First-principles data

Calculations on an H atom (neighbours Ga at 1.56 Å (which has 3 O), Ga at 1.91 Å (4 O); nearest O at 2.39 and 2.49 Å; H at 2.23 Å) at an O vacancy holding two H (charge 0; as two H on metals; the missing O was bonded to 4 Ga; nearest metals Ga at 1.6 Å, Ga at 2.1 Å, Ga at 2.3 Å, Ga at 2.3 Å and Ga at 3.2 Å) in amorphous InGaO_x (In/Ga = 1/2) with DFT (r2SCAN) (remark: such values missed their lab check, which had only other elements; a learned potential made the glass) yield a quadrupole coupling C_Q of ²H of 0.097 MHz and a field-gradient asymmetry η of 0.14.